Formula & Case & Method & Remark & Result \\
\hline
surface dissociation step CCHCHCHCHC(ad) → 2 CHCHC(ad) on ruthenium(10-15) & - & RPBE//rev-vdW-DF2 & not checked against measurements & ΔE_r (each adsorbed species calculated separately) -0.17 eV \\
Ge(100)-p(2×2) (bare surface, buckled dimers) & reaction SiH3Cl → SiH3* + Cl*, lateral cell area: 1.28 nm² & rev-vdW-DF2//r2SCAN+rVV10 & not checked against measurements & energy change of reaction from isolated reactants to adsorbed products -1.08 eV \\